rev-vdW-DF2//r2SCAN+rVV10 predicts that Hf(NO3)4 adsorbed on a full inhibitor layer of (dimethylamino)trimethylsilane (bound by SiMe3(NMe2) + H* → SiC3H9* + C2H7N; 2.5 per nm²), less one molecule per cell, on amorphous HfO2 with 6.7×10¹⁴ OH/cm² (supercell area of 1.19 nm²) (remark: not checked against measurements; one patch of a glass that a learned potential made) has a molecular adsorption energy, E(surface + molecule) − E(surface) − E(molecule) of -1.65 eV.
rev-vdW-DF2//r2SCAN+rVV10 predicts that TiBr4 adsorbed on a full inhibitor layer of aniline (bound by aniline → C6H6N* + ½ H2; 1.9 per nm²) on bare Ru(0001) slab (supercell area of 1.57 nm²) (remark: not checked against measurements) has a molecular adsorption energy, E(surface + molecule) − E(surface) − E(molecule) of -1.29 eV.